TlBiTe2 [P63/mmc], (0001) surface by r2SCAN+rVV10 => ionization potential 4.35 eV
CsPbBi [C2221], (010) surface by DFT-r2SCAN => ionization potential 3.19 eV
Na3AgTe2 [Ibam], (121) surface by r2SCAN+rVV10 => ionization potential 4.27 eV
HgW2Se4 [P-3m1], (0001) surface by r2SCAN+rVV10 => ionization potential 4.71 eV
Cu3AlGeS5 [Cc], (010) surface by DFT-r2SCAN => ionization potential 5.23 eV
Ti2PoO6 [C2], (10-1) surface by DFT-r2SCAN => ionization potential 6.68 eV
monoclinic TlGaAlI3 (013) [No. 11] by r2SCAN+rVV10 => ionization potential 4.79 eV
LiCuFeSnS4 [Pc], (010) surface by DFT-r2SCAN => ionization potential 5.68 eV
hexagonal BiInS2 (0001) [No. 194] by r2SCAN+rVV10 => ionization potential 4.72 eV
PbSc3Te6 [C2/m], (201) surface by DFT-r2SCAN => ionization potential 5.43 eV
Co2Al4O9 [P-3c1], (0001) surface, no spin by DFT-r2SCAN => ionization potential 5.23 eV
tetragonal TlBa2NbO6 (100) [No. 87] by DFT-r2SCAN => ionization potential 5.97 eV